Calculated properties

Calculations on Ag_i in lead(II,IV) oxide (P42/mbc) with the study of a defect (r2SCAN, against HSE06's band edges) yield a defect formation energy for a midgap Fermi level, minimized over the allowed atomic chemical potentials of 0.63 eV and an interstitial formation energy at mid-gap (elemental reference) of 0.63 eV.
Calculations on Mg_Al in ordered CuAlSe1.5S0.5 (C2) with the study of a defect (r2SCAN, against HSE06's band edges) yield a defect formation energy for a midgap Fermi level, minimized over the allowed atomic chemical potentials of -0.04 eV.
With the study of a defect (r2SCAN+rVV10, against HSE06's band edges), we obtain for interstitial H in BiAs2S4 (P1) a defect formation energy for a midgap Fermi level, minimized over the allowed atomic chemical potentials of 0.62 eV.
With the study of a defect (r2SCAN, against HSE06's band edges), we obtain for F_O in Sr2HfO4 (P42/ncm) a defect formation energy for a midgap Fermi level, minimized over the allowed atomic chemical potentials of -1.25 eV and a defect formation energy at mid-gap on the lowest-energy site under the most favorable growth conditions of -1.25 eV.
Calculations on Bi on Sr's site in Sr5Ga6O14 (P21/c) with the study of a defect (r2SCAN, against HSE06's band edges) yield a defect formation energy for a midgap Fermi level, minimized over the allowed atomic chemical potentials of 0.94 eV.
With the study of a defect (r2SCAN, against HSE06's band edges), we obtain for Sc_Ti in wurtzite-derived zinc titanium nitride a defect formation energy for a midgap Fermi level, minimized over the allowed atomic chemical potentials of 1.19 eV.
Calculations on Ge_P in ordered In0.5Al0.5P (P-4m2) with the study of a defect (r2SCAN, against HSE06's band edges) yield a defect formation energy for a midgap Fermi level, minimized over the allowed atomic chemical potentials of 0.97 eV.
With the study of a defect (r2SCAN, against HSE06's band edges), we obtain for Al_i in BeZnGe2As4 (I-42m) a defect formation energy for a midgap Fermi level, minimized over the allowed atomic chemical potentials of 3.17 eV and an interstitial formation energy at mid-gap (elemental reference) of 2.33 eV.
Calculations on interstitial S in Ca2Bi2O5 (P-1) with the study of a defect (r2SCAN, against HSE06's band edges) yield a defect formation energy for a midgap Fermi level, minimized over the allowed atomic chemical potentials of 2.54 eV and an interstitial formation energy at mid-gap (elemental reference) of 1.32 eV.
Calculations on F_O in orthorhombic antiperovskite Ca3GeO (Pnma) with the study of a defect (r2SCAN, against HSE06's band edges) yield a defect formation energy for a midgap Fermi level, minimized over the allowed atomic chemical potentials of 0.65 eV.
Calculations on S_Se in AgMg2InSe4 (Cm) with the study of a defect (r2SCAN+rVV10, against HSE06's band edges) yield a defect formation energy for a midgap Fermi level, minimized over the allowed atomic chemical potentials of 0.14 eV.
With the study of a defect (r2SCAN, against HSE06's band edges), we obtain for Co_In in In2AlN3 (Cmc21) a defect formation energy for a midgap Fermi level, minimized over the allowed atomic chemical potentials of 1.85 eV.
Calculations on N_O in wadsleyite (magnesium orthosilicate) (Imma) with the study of a defect (r2SCAN, against HSE06's band edges) yield a defect formation energy for a midgap Fermi level, minimized over the allowed atomic chemical potentials of 2.60 eV.
With the study of a defect (r2SCAN, against HSE06's band edges, with one trapped carrier's self-interaction removed), we obtain for In_Ge in germanium(IV) nitride (P31c) a defect formation energy for a midgap Fermi level, minimized over the allowed atomic chemical potentials of 1.94 eV.
With the study of a defect (r2SCAN, against HSE06's band edges), we obtain for F_i in Cu2HgSiTe2S2 (C2) a defect formation energy for a midgap Fermi level, minimized over the allowed atomic chemical potentials of 1.54 eV and an interstitial formation energy at mid-gap (elemental reference) of -2.62 eV.
With the study of a defect (r2SCAN, against HSE06's band edges, with one trapped carrier's self-interaction removed), we obtain for Si_P in ZnAlPS (R3m) a defect formation energy for a midgap Fermi level, minimized over the allowed atomic chemical potentials of 1.37 eV.